DFT results

We ran HSE06 on r2SCAN geometries on an O atom (bonded to 2 In and 1 Zn; 3.65 Å from the defect) at an O vacancy holding one H (charge -1; as H on metal; the missing O was bonded to 2 In and 1 Zn; nearest metals In at 1.9 Å, In at 2.0 Å, In at 2.6 Å, Ga at 3.2 Å and Ga at 3.3 Å) in amorphous InGaZnO4 (cooled at 270 K/ps) (remark: such values missed their lab check; a learned potential made the glass; metals trap two of the electrons, and in HSE06 such forms are almost never as stable as charge +1; includes a lasting rearrangement of the glass) and found that its electric quadrupole coupling constant C_Q of the O-17 nucleus is 4.42 MHz.